DFT results

| compound | system | functional | a [Å] | length of lattice vector c [Å] | mass density [g/cm3] | average distance from each atom to its closest neighbor [Å] | shortest bond length from Li to its first coordination sphere [Å] | first-shell Li bond distance (max.) [Å] | measured |
|---|---|---|---|---|---|---|---|---|---|
| paraelectric lithium metatantalate | pressure: 16 GPa | GGA-PBEsol | 5.047 | 13.28 | 8.021 | 1.866 | 1.844 | 1.844 | LiTaO3 (R3c) at ambient pressure: density = 7.456 g/cm³ (single crystal, congruent composition); LiTaO3 (trigonal, R-3c) at ambient pressure: a = 5.22, c = 13.763 Å |